When ZnAl2O4 spinel [Fd-3m] is calculated with DFT-r2SCAN, the theoretical density is 4.62 g/cm^3, the energy above the convex hull of competing phases is -66 meV atom⁻¹ and the cohesive energy is 5.75 eV per atom. Experiment gives ZnAl2O4 (Fd-3m) a density of 4.58 g/cm³ (spinel, specific gravity).
When the gallium nitride/Ga0.625Al0.375N heterojunction grown on GaN(0001) is calculated with HSE06 with spin–orbit coupling, the CBO (second layer − the first layer) is 0.416 eV, the computed band gap Eg of the first layer is 3.22 eV and the computed band gap Eg of the second layer is 3.88 eV.
We ran DFT-r2SCAN on indium phosphide (110) contacted by europium and found that its interfacial energy γ is -3.00 J/m2.
We ran HSE06 with spin–orbit coupling on ZnSe/Hg0.375Zn0.625S on GaAs(001) and found that its CBO (second layer − the first layer) is -0.770 eV, its VBO (first layer − the second layer) is 0.284 eV, its computed band gap Eg of the first layer is 2.32 eV and its computed band gap Eg of the second layer is 1.83 eV.
When ZnSiTeO6 [P312] is calculated with TASK, the computed Eg^dir − Eg (TASK) is 0.27 eV.
We ran r²SCAN+rVV10 with HSE06 band edges on monolayer molybdenum ditelluride/zirconium(0001) (remark: this method failed a lab check: a barrier's change between two contacts, against spectra) and found that its φBn is 0.584 eV and its φBp is 0.792 eV.
We ran r²SCAN+rVV10 on hexagonal magnesium(10-10) on a tetragonal Gd2BiO2(103) substrate and found that its separation work is 1.10 J/m2, its shortest interatomic distance across the interface is 1.98 Å and its Φ(film) − Φ(substrate) is 0.132 eV.
We ran r²SCAN+rVV10 on hexagonal zirconium diboride (11-20) on a tetragonal dysprosium oxytelluride (101) substrate (remark: this method failed a lab check: work of separation) and found that its separation work is 1.61 J/m2.